{"compound": "gas-phase dissociation ZrCl2(OEt) → ZrCl(OEt) + Cl", "method": "CCSD(T)//ωB97X-D3(BJ)", "remark": "not checked against measurements; a ground state's spin is unsure", "bond dissociation energy at 0 K [eV]": 5.42}
{"compound": "(111) surface of silicon with one H atop every top-layer Si atom", "system": "etch step (*Si)SiCl3 + Cl(g) → *Si• + SiCl4(g) (Cl• breaking the last Si-Si back bond; once the site has reacted with 2 HCl), periodic surface cell, 1.15 nm² in area", "method": "HSE06-D3(BJ)//r2SCAN+rVV10 with a CCSD(T) cluster correction", "remark": "not checked against measurements; its electronic state is in doubt; without the halogen atom's spin-orbit coupling", "adsorption energy before reaction (negative if bound) [eV]": -0.11}
{"compound": "5-layer stack of BN in Ab Ca Bc Ca Ab stacking", "system": "anion positions in capital letters, lowest atomic plane first", "method": "optB86b-vdW", "remark": "not checked against measurements", "lattice constant (fixed at the lone layer's) [Å]": 2.510, "interlayer binding energy (per interface) [meV/Å²]": 25.54, "electrostatic potential step (vacuum above minus below) [mV]": 0.0, "out-of-plane 2D polarization (positive upward) [pC/m]": 0.000}
{"compound": "polar orthorhombic HfO₂ (space group 29) with a cation-site Ti fraction of 6.25%", "system": "biaxially strained (-2%) (001) film, one Hf₃₀Ti₂O₆₄ special quasi-random supercell, monodomain state, direction 1 the long axis and direction 3 the polar axis, with P measured from fluorite", "method": "LDA", "remark": "not checked against measurements", "piezoelectric constant d33,f of a clamped film (along its normal) [pm/V]": -1.96}
{"compound": "zinc blende indium monoarsenide", "system": "O on the As site, BTE-RTA, T = 300 K, q = +1, n_def = 1e20 cm⁻³, carrier-phonon scattering not included", "method": "HSE06 (partly with r2SCAN force constants) + T-matrix and Boltzmann transport", "remark": "the same calculation in r2SCAN missed its lab check on dopants that give free carriers; the defect's scattering is probably a little low", "phonon frequency (below which 50% of the heat is carried) [THz]": 1.1, "phonon mean free path (below which 50% of the heat is carried) [nm]": 65}
{"compound": "β-Si₃N₄(0001) terminated with 6.0 NH₂ and 6.0 NH groups per nm²", "system": "reaction N-SiH3* + NH3 → N-SiH2(NH2)* + H2 (co-reactant's ligand exchange; following N-H* + SiH3(NiPr2) → N-SiH3* + HNiPr2; the grafted Si is bonded to one NH of the surface), slab model with a 1.50 nm² lateral cell", "method": "transition-state theory on ωB97M-V//r2SCAN+rVV10 with a CCSD(T) cluster correction", "remark": "r2SCAN+rVV10 missed its lab check on barriers", "log10 of the rate constant of crossing the barrier in s⁻¹ (from the adsorbed state, 300 °C)": -3.6, "log10 of the rate constant of crossing the barrier in s⁻¹ (from the adsorbed state, 400 °C)": -1.7}
{"compound": "m-hafnium(IV) oxide", "system": "Re on the Hf site, M_tot = 3 μ_B at q = 0, M_tot = 2 μ_B at q = -1", "method": "r2SCAN + one-dimensional multiphonon theory with HSE06 coupling", "remark": "such values missed their lab check badly, and real capture can be far faster", "direct multiphonon capture cross-section at 300 K (electron capture at charge 0) [cm²]": 5.4e-15}
{"compound": "copper atom replacing molybdenum in a free-standing 2H-MoS₂ monolayer", "method": "rev-vdW-DF2", "remark": "such values missed their lab check", "transition level above valence band (-1/-2) [eV]": 2.07, "transition level below conduction band (-1/-2) [eV]": -0.35, "transition level relative to the vacuum level (-1/-2) [eV]": -4.09}
{"compound": "Al_Ga + H near the interface of amorphous HfO₂ on amorphous InGa₃Zn₂O₈", "system": "at a depth of 1.1 Å in amorphous InGa₃Zn₂O₈ from interface 1", "method": "r2SCAN", "remark": "one site in one model; not checked against measurements", "passivation reaction energy (negative if exothermic) exchanging atoms with H2 molecules (Fermi level at mid-gap of amorphous InGa3Zn2O8) [eV]": -1.77}
{"compound": "amorphous Ga-Zn oxide (Ga:Zn = 2:1)", "system": "O atom (bonded to 3 Ga and 1 Zn; to 2 Ga and 1 Zn without the defect; 3.02 Å from the defect) at an O vacancy holding one H (charge -1; as H on metal; the missing O was bonded to 3 Ga; nearest metals Ga at 1.4 Å, Ga at 1.6 Å, Ga at 2.2 Å, Ga at 3.4 Å and Zn at 3.4 Å)", "method": "HSE06 on r2SCAN geometries", "remark": "such values missed their lab check; a learned potential made the glass; metals trap two of the electrons, and in HSE06 such forms are almost never as stable as charge +1; the sign means little, as η is near 1", "quadrupole coupling C_Q of ¹⁷O [MHz]": -3.28}
{"compound": "zinc monosulfide (ZnS)", "space_group": "F4̄3m, #216", "system": "(111) CTB, rotation-type twin, biaxially compressed by 2% in the fault plane", "method": "HSE06 on r2SCAN geometries", "step in an electron's potential energy across the fault (going towards the cation face) [eV]": 0.005}
{"compound": "amorphous indium gallium oxide with an atomic In:Ga ratio of 1:5", "system": "O atom (bonded to 1 In and 3 Ga; 2.65 Å from the defect) at an O vacancy holding one H (charge +1; as H on metal; the missing O was bonded to 3 Ga; nearest metals Ga at 1.9 Å, Ga at 2.1 Å, Ga at 2.3 Å, In at 3.0 Å and Ga at 3.4 Å)", "method": "HSE06 on r2SCAN geometries", "remark": "such values missed their lab check; a learned potential made the glass; the sign means little, as η is near 1", "quadrupole coupling C_Q of ¹⁷O [MHz]": 1.13}
{"compound": "interstitially B-doped Σ5 (210)[001] symmetric tilt GB in CsCl-type RuAl", "system": "GB solute coverage = 0.84 atoms nm⁻²", "method": "RPBE", "remark": "not checked against measurements", "segregation energy from the same sort of site in bulk RuAl (negative if bound) (most stable site) [eV]": -1.15}
{"compound": "the reaction Si2H6* → 2 SiH3* on Si-terminated hexagonal MoSi2(10-11)", "method": "rev-vdW-DF2", "remark": "this method missed its lab check; the saddle is mainly another motion than the bond's breaking", "activation barrier from the adsorbed reactant [eV]": 0.82, "energy of the transition state relative to the gas-phase reactant [eV]": 0.43}
{"compound": "the reaction CF3CO* → CF3* + CO* on Rh(111) precovered with 4.0 CO per nm²", "system": "1.01 nm² cell", "method": "harmonic transition-state theory on optB88-vdW//rev-vdW-DF2", "remark": "the same calculation in rev-vdW-DF2 missed its lab check on clean surfaces' barriers", "log10 of the forward rate constant in s⁻¹ (200 °C)": -1.2, "log10 of the forward rate constant in s⁻¹ (300 °C)": 1.3, "log10 of the forward rate constant in s⁻¹ (400 °C)": 3.2, "log10 of the backward rate constant in s⁻¹ (300 °C, per site at unit coverages)": -6.9}
{"compound": "interstitial O₂ in a-InGaZnO with In:Ga:Zn = 1:4:1", "system": "at a site beside a void where it rests at charge 0 as a triplet O2 molecule, with O bonded to Zn at 2.37 Å, and O bonded to Zn at 2.50 Å", "method": "HISS", "remark": "a learned potential made the glass; not checked against measurements, and a related check on crystals missed; one site in one model", "transition level below conduction band (0/-2) [eV]": 1.05, "transition level below conduction band (0/-1) [eV]": 1.42, "transition level below conduction band (-1/-2) [eV]": 0.68}
{"compound": "gas-phase dissociation BH3(NHMe2) → BH2(NHMe2) + H", "method": "r2SCAN-D4//ωB97X-D3(BJ)", "remark": "not checked against measurements", "bond dissociation energy at 0 K [eV]": 4.10}
{"compound": "Si-terminated NiSi₂(111) slab with W substituted at one Si site 3.0 Å below the surface", "system": "W does not stay on-site when relaxed", "method": "rev-vdW-DF2", "remark": "this method missed its lab check on pure metals", "substitution energy (W taken from solid W, Si returned to solid Si) [eV]": 1.63, "segregation energy (from the like site 4.6 Å deep, negative if this site is favored) [eV]": 0.13}
{"compound": "aqueous GeCl₃-OGeH₃ + HCl reaction (Ge–O cleavage, GeO₂ cluster model)", "system": "1 M pre-complexed etchant, +3 explicit H2O, associative route", "method": "ωB97M-V/C-PCM//B3LYP-D4", "remark": "this method missed its lab check", "Gibbs energy of the product complex relative to the separated reactants (25 °C) [kJ/mol]": 31.7}
{"compound": "free pair of neutral hydrogen and silicon atoms", "system": "lowest electronic state identified", "method": "scalar-relativistic r2SCAN", "highest occupied orbital energy (0.05 Å apart) [eV]": -6.69, "highest occupied orbital energy (0.07 Å apart) [eV]": -6.64, "highest occupied orbital energy (0.1 Å apart) [eV]": -6.54, "highest occupied orbital energy (0.125 Å apart) [eV]": -6.48, "highest occupied orbital energy (0.15 Å apart) [eV]": -6.43, "highest occupied orbital energy (0.2 Å apart) [eV]": -6.38}
{"compound": "amorphous In-Ga-Zn oxide (In:Ga:Zn = 2:1:1)", "system": "H atom (neighbours Ga at 1.90 Å (which has 5 O); nearest O at 2.36 and 2.55 Å) with the most spin in its sphere at interstitial H (charge 0; as H on metal; nearest metals Ga at 1.9 Å, Zn at 2.6 Å, Ga at 2.7 Å, Ga at 2.8 Å and In at 2.9 Å)", "method": "HSE06 on r2SCAN geometries", "remark": "a learned potential made the glass; this form is never the stable one in HSE06", "net s spin on the atom (in its PAW sphere) [electrons]": 0.308}
{"compound": "rutile tin(IV) oxide", "space_group": "P4₂/mnm, #136", "system": "Li on the Sn site, charge state -3, free-carrier scattering neglected, defect concentration 1 × 10²⁰ cm⁻³, directionally averaged", "method": "r2SCAN + T-matrix and Boltzmann transport", "remark": "this method missed its lab check on dopants that give free carriers; the defect's scattering is probably a little low", "lattice thermal conductivity at 300 K (with only the defect's force-constant change) [W/(m K)]": 26.7}
{"compound": "bixbyite In2O3", "space_group": "Ia-3", "system": "C on O's site next to Ga on In's site, charge +2, on the In site with 6 O at 2.13 to 2.23 Å", "method": "r2SCAN", "Bader charge of In (one atom 3.4 Å from the defect's centre) [e]": 1.91, "Bader charge of O (mean over 2 atoms 3.5 Å from the defect's centre) [e]": -1.28, "Bader charge of In (one atom 3.6 Å from the defect's centre) [e]": 1.90, "Bader charge of O (one atom 3.7 Å from the defect's centre) [e]": -1.27, "Bader charge of In (mean over 2 atoms 3.8 Å from the defect's centre) [e]": 1.92, "Bader charge of O (one atom 4.0 Å from the defect's centre) [e]": -1.29}
{"compound": "gaseous GaCl(OH)", "system": "name: chloro(hydroxo)gallium", "method": "binary-encounter-Bethe (BEB) theory on Hartree-Fock orbitals with an ωB97M-V threshold", "remark": "not checked against measurements", "peak total electron-impact ionization cross section [Å²]": 7.66, "electron energy at the peak of the ionization cross section [eV]": 78}
{"compound": "a-In–Ga–Zn–O with cation ratio In:Ga:Zn = 2:1:3", "system": "O atom (bonded to 3 In and 1 Zn; 3.61 Å from the defect) at interstitial H (charge +1; as a hydroxyl; nearest metals Zn at 2.5 Å, In at 2.7 Å, In at 2.7 Å, In at 2.7 Å and Zn at 2.9 Å)", "method": "LAK on r2SCAN geometries", "remark": "such values missed their lab check; a learned potential made the glass; includes a lasting rearrangement of the glass", "quadrupole coupling C_Q of ¹⁷O [MHz]": -3.05}
{"compound": "an O vacancy near the interface of GeO2 on Ge(001)", "system": "2.5 Å into the amorphous GeO2 from interface 2, at a site bonded to 2 Ge", "method": "HISS", "remark": "one site in one model; shallow levels aren't counted", "stable charge across the gap of Ge [e]": 0.00}
{"compound": "amorphous SiO2 with 4.1 OH per nm²", "system": "Si2Cl6 adsorbed, 1.45 nm² cell, gas at 10 Pa", "method": "transition-state theory on rev-vdW-DF2//r2SCAN+rVV10", "remark": "not checked against measurements; one patch of a glass that a learned potential made; the slab has a lower form", "log10 of the equilibrium fractional coverage by the intact molecule, ignoring reactions (250 °C)": -7.2}
{"compound": "the gas-phase oxidative addition Ir(MeCp) + CH4 → IrH(MeCp)(CH3)", "method": "PBE0-D3(BJ)//ωB97X-D3(BJ)", "remark": "the same calculation in ωB97M-V missed its lab check on activation energies; DFT didn't confirm the whole path; strong spin-orbit coupling is left out", "transition-state enthalpy at 298 K (relative to the separated reactants, triplet path, step 2 of 2) [kJ/mol]": -71.9}
{"compound": "a-In–Ga–Zn–O with cation ratio In:Ga:Zn = 3:1:2", "system": "O atom (bonded to 3 In and 1 Zn at 2.01 to 2.31 Å), melt-quench model no. 1, without defects", "method": "r2SCAN with semicore states", "remark": "such values missed their lab check; a learned potential made the glass", "quadrupole coupling C_Q of ¹⁷O [MHz]": -2.40}
{"compound": "4H-carborundum", "space_group": "P6₃mc, #186", "system": "Hf on the Si site, 4H phase, k-type Si position, uncharged, defect conc. 1E20/cm3", "method": "PBEsol (partly with r2SCAN force constants) + T-matrix and Boltzmann transport", "remark": "the same calculation in r2SCAN missed its lab check; from a small supercell, whose images affect the defect strongly", "mean phonon-defect scattering rate from the force-constant change alone (2 THz) [ns⁻¹]": 0.35, "mean phonon-defect scattering rate from the force-constant change alone (3 THz) [ns⁻¹]": 2.0, "mean phonon-defect scattering rate from the force-constant change alone (4 THz) [ns⁻¹]": 8.1, "mean phonon-defect scattering rate from the force-constant change alone (6 THz) [ns⁻¹]": 120, "mean phonon-defect scattering rate from the force-constant change alone (8 THz) [ns⁻¹]": 100, "mean phonon-defect scattering rate from the force-constant change alone (12 THz) [ns⁻¹]": 31}
{"compound": "gas-phase reaction Ti2F8 → 2 TiF4", "method": "PBE0-D3(BJ)", "remark": "not checked against measurements", "dissociation enthalpy at 298 K [kJ/mol]": 23.9, "reaction entropy at 298 K and 1 bar [J/(mol K)]": 146}
{"compound": "the gas-phase reaction MoOF4 + Si(NH2)4 → Mo(NHSi(NH2)3)(OH)F4", "system": "second reactant: a molecular model of an amino group; surface modeled: silicon nitride", "method": "transition-state theory with Eckart tunneling on PW6B95-D3(BJ)//ωB97X-D3(BJ)", "remark": "not checked against measurements; another of the model's groups binds in the highest saddle, which may lie too low; part of the path wasn't followed, so the barrier may be higher", "log10 of the rate constant in cm³ molecule⁻¹ s⁻¹ (100 °C, high-pressure limit)": -27.0, "log10 of the rate constant in cm³ molecule⁻¹ s⁻¹ (200 °C, high-pressure limit)": -24.7, "log10 of the rate constant in cm³ molecule⁻¹ s⁻¹ (300 °C, high-pressure limit)": -23.2, "log10 of the rate constant in cm³ molecule⁻¹ s⁻¹ (400 °C, high-pressure limit)": -22.1}